Simulation summary

Task: estimate the DFT (r2SCAN) result for the YGdGe2 (0 1 0) surface (space group Amm2, No. 38) (4.3 Å film).
Answer: net magnetic moment 2.11 μB/atom